DFT results

gaseous dmamp, name: 1-dimethylamino-2-methyl-2-propoxyl radical
functional: ωB97M-V//ωB97X-D3(BJ)
O 2p share of the extra electron's orbital in the relaxed anion: 78 %
C 2p share of the extra electron's orbital in the relaxed anion: 14 %
root-mean-square radius of the extra electron's orbital in the relaxed anion: 1.5 Å

gaseous tetramethoxohafnium (Hf(OMe)4), O atom (bonded to C and Hf; one of 4 alike), free gas-phase molecule
functional: RPBE ΔSCF on r²SCAN+rVV10 geometries
remark: its lab check passed, but lacked some of these elements
core-level O 1s binding energy (from the vacuum level, calibrated to one measured line): 536.77 eV
core-level O 1s binding-energy shift (relative to O bonded to 2 H in gaseous H2O): -3.13 eV

WC (P-6m2), Si diffusion via vacancies, C sublattice, paired with V_C, rich limits at the elemental references or the onset of spontaneous vacancy formation, other compounds not considered
functional: RPBE on r²SCAN geometries
remark: the same calculation in r2SCAN missed its lab check; diffusion in real samples may be far faster
activation energy of diffusion with equilibrium vacancies (W-rich): 5.09 eV
activation energy of diffusion with equilibrium vacancies (C-rich): 5.50 eV

the reaction SiHBr3* → SiHBr2* + Br* on Si-terminated Mo3Si(110)
functional: r²SCAN+rVV10//rev-vdW-DF2
remark: the same calculation in rev-vdW-DF2 missed its lab check; it probably has a faster way to split; DFT didn't follow the whole path
activation barrier from the adsorbed reactant: 0.03 eV
energy of the transition state relative to the gas-phase reactant: -0.61 eV

gaseous (CH3)2CNCHCHNC(CH3)3
functional: ωB97M-V//ωB97X-D3(BJ)
remark: not checked against measurements
adiabatic ionization energy (the cation is rearranged): 5.34 eV

HfO2 (Pca2_1), N_O center, minimum-energy configuration at every charge state
functional: r2SCAN
remark: not checked against measurements
transition level above valence band (+1/0): 0.81 eV
pressure coefficient of the transition level's height above the valence band (+1/0): -18 meV/GPa
pressure coefficient of the transition level's depth below the conduction band (+1/0): 29 meV/GPa

HfO2 in the tetragonal P42/nmc structure with Dy replacing 18.8% of the cations, charge-balanced by vacancies on 4.69% of the O sites, fully relaxed, single Hf26Dy6O61 SQS
functional: r²SCAN+rVV10
remark: the tetragonal cell is distorted, and is tetragonal only on average; nearer to cubic than to tetragonal
volume per cation site: 33.65 Å³

F on O's site in amorphous InGaZnO4 of low density (5.24 g/cm³), at an O site originally bonded to Ga at 1.87 Å, In at 2.11 Å, In at 2.15 Å, Fermi level at the conduction band minimum, against ½F2 and ½O2
functional: HISS
remark: a learned potential made the glass; not checked against measurements; one site in one model
formation energy (charge +1): -0.10 eV